At the r²SCAN+rVV10 level, strontium bismuth tantalate (Cmc21) shows a layer electron affinity of 2.17 eV, a layer thickness between outermost nuclei of 12.51 Å, a layer spacing in the crystal of 15.00 Å and a shortest contact between layers of 2.87 Å. According to r²SCAN with HSE06 band edges, the point defect Ce_Zn in Zn2SnSiAs4 (I-4) (site 2c at 0 0.5 0.25, in the growth that favours it most) (remark: further charges may be stable) has a formation energy with Fermi level at valence band top (charge +2) of 1.96 eV, a formation energy with Fermi level at valence band top (charge +1) of 1.83 eV, a formation energy with Fermi level at valence band top (charge 0) of 3.10 eV, a formation energy with Fermi level at valence band top (charge -1) of 4.28 eV, a formation energy with Fermi level at valence band top (charge -2) of 6.01 eV and a formation energy with Fermi level at valence band top (charge -3) of 7.62 eV. According to r²SCAN+rVV10, the (11-1) surface of C4H8CuN4O8 (C2/c) (ending in O (out of HO3) over N, H, O, HO2 (out of HO3) and H) has a filled surface states above valence top of 0.12 eV and a tensile surface stress averaged over directions of 0.0 N/m. According to r²SCAN with HSE06 band edges, the point defect La_Sr in SrCa2O3 (P-3m1) (in the growth that favours it most) has a formation energy with Fermi level at valence band top (charge +1) of -3.84 eV. According to DFT (r2SCAN), the (10-14) surface of LaNiCuAl (R3m) (ending in Cu over LaAl and, on the other side, ending in Ni over LaAl) has a mean surface energy of 1.14 J/m² and a mean tensile surface stress averaged over directions of 0.8 N/m. According to r²SCAN with HSE06 band edges, the point defect Fe_Ga in wurtzite gallium nitride has a zero phonon line (electron capture at charge +1) of 2.67 eV, a relaxation energy (electron capture at charge +1) of 0.41 eV, a mean phonon energy (electron capture at charge +1) of 76 meV, a lower bound on the Huang Rhys factor (electron capture at charge +1) of 5.5, a classical barrier to nonradiative capture (electron capture at charge +1) of 3.07 eV and an emission peak if radiative (electron capture at charge +1) of 2.25 eV. At the DFT (r2SCAN) level, Zn4V2O9 (P21) shows an energy of formation of -2.07 eV/atom. According to r²SCAN with HSE06 band edges, N on O's site in MgS2O7 (P-1) (site 2i at 0.22 0.52 0.86) has an emission width at 300 K (electron capture at charge 0) of 0.89 eV. At the DFT (r2SCAN) level, CaNiO3 (P63mc) shows an energy of formation of -1.87 eV/atom. According to r²SCAN+rVV10 with HSE06 band edges, the point defect Si_Ga in BiIn2GaS6 (P21/m) (in the growth that favours it most) (remark: further charges may be stable) has a formation energy with Fermi level at valence band top (charge +1) of -1.35 eV and a formation energy with Fermi level at valence band top (charge -1) of 3.76 eV. At the DFT (r2SCAN) level, VNiP(110) surface (Pnma) (terminated by P over Ni) shows a moment within spheres of topmost atoms (V) of 1.94 μB. At the DFT (r2SCAN) level, sodium metathioborate(11-20) surface (R-3c) (terminated by Na2S over S) shows a tensile surface stress averaged over directions of 0.0 N/m. According to hybrid DFT (HSE06), K6Ti2O7(001) surface (P21/c) (terminated by O over K and TiO, from the bulk band edges) has an ionization energy of 5.74 eV. At the r²SCAN with HSE06 band edges level, the point defect Cl_F in calcium fluoride (Pnma) (site 4c at 0.48 0.25 0.84, in the growth that favours it most) shows a formation energy with Fermi level at valence band top (charge -2) of 22.14 eV. According to r²SCAN with HSE06 band edges, the point defect N_S in Mg2CdZnS4 (I-42m) has a unpaired electrons (charge +2) of 1, a unpaired electrons (charge +1) of 0.00, a unpaired electrons (charge 0) of 1 and a unpaired electrons (charge -1) of 0.00. According to r²SCAN+rVV10, germanium ditelluride(101) surface (I-42d) (terminated by half a plane of Te over Te and Ge, from the bulk band edges) has an electron affinity of 4.46 eV.